Simulation summary

Calculations on a Li_Sb⁰ center in LiPd₂Sb [Fm-3m, cubic] (32-atom cell) with DFT (LDA) yield a density of states N(E) averaged over approximately E_F ± 0.4 eV of 0.415 states/eV per atom. With optB88-vdW, we obtain for Sb substituting for As (site 1 of 2) in Sn4As3 [R-3m] (1 in 12) a density of states N(E) averaged over approximately E_F ± 0.4 eV of 0.329 states/eV per atom. Calculations on a Zn_Mg center in Au₂Mg [I4/mmm, tetragonal] (11.1% Zn) with DFT-PBEsol yield a density of states N(E) averaged over approximately E_F ± 0.4 eV of 0.299 states/eV per atom. With DFT-PBEsol, we obtain for Al substituting for Si (site 2 of 4) in PbSi2Ge3 [Cm] (25% Al) a density of states N(E) averaged over approximately E_F ± 0.4 eV of 0.190 states/eV per atom. With DFT-PBE, we obtain for a neutral O interstitial in Sn2SiGe3 [P3m1] (24-atom cell) a density of states N(E) averaged over approximately E_F ± 0.4 eV of 0.060 states/eV per atom. Calculations on As substituting for Se in 1T-TiSe2 [P-3m1] (5.56% As) with r2SCAN+D3(BJ) yield a density of states N(E) averaged over approximately E_F ± 0.4 eV of 0.234 states/eV per atom. Calculations on a Va_Ti⁰ center in TiVGe₄ [F222, orthorhombic] (36-atom cell) with DFT-PBEsol yield a density of states N(E) averaged over approximately E_F ± 0.4 eV of 0.456 states/eV per atom. Calculations on a Va_Nb⁰ center in niobium metal (32-atom cell) with r2SCAN+SOC yield a density of states N(E) averaged over approximately E_F ± 0.4 eV of 1.191 states/eV per atom. Calculations on a Ni_Co center in YCoGa₅ [P4/mmm, tetragonal] (1 in 4) with DFT-PBE yield a density of states N(E) averaged over approximately E_F ± 0.4 eV of 0.353 states/eV per atom. Calculations on AgCuAl₂ [P2/m, monoclinic] (under +2.4% of biaxial strain in the (001) plane (on the ordered crystal's own axes)) with DFT-PBEsol yield a density of states N(E) averaged over approximately E_F ± 0.4 eV of 0.325 states/eV per atom. Calculations on Hf₂TiVO₈ [C222, orthorhombic] with DFT (LDA) (remark: doubtful) yield a density of states N(E) averaged over approximately E_F ± 0.4 eV of 0.276 states/eV per atom and a spin polarization ratio near the Fermi energy of 85.53 %. Calculations on a Va_Pt⁰ center (next to 4 Pd and 8 Pt) in LiPt₆Pd [P4/mmm, tetragonal] (32-atom cell) with RPBE yield a density of states N(E) averaged over approximately E_F ± 0.4 eV of 1.080 states/eV per atom. With DFT-PBEsol, we obtain for a P_O center (next to 1 Mg and 3 Mo) in Mg₂Mo₃O₈ [P6₃mc, hexagonal] (1 in 16) (remark: doubtful: the cell's symmetry or starting geometry may have kept it from a lower structure) a density of states N(E) averaged over approximately E_F ± 0.4 eV of 0.266 states/eV per atom. With GFN1-xTB (tight binding), we obtain for a N_C center (site 3 of 6) in TaSi₅C₆ [P3m1, trigonal] (1 in 24) a density of states N(E) averaged over approximately E_F ± 0.4 eV of 0.193 states/eV per atom. With GFN1-xTB (tight binding), we obtain for a neutral Si-on-C antisite in CSi7 [P1] (under -0.75% of biaxial strain in the (001) plane (on the ordered crystal's own axes), 32-atom cell) a density of states N(E) averaged over approximately E_F ± 0.4 eV of 0.108 states/eV per atom. With DFT-PBE, we obtain for a neutral Ti vacancy in TiGeSi [C2/c] (36-atom cell) a density of states N(E) averaged over approximately E_F ± 0.4 eV of 0.437 states/eV per atom.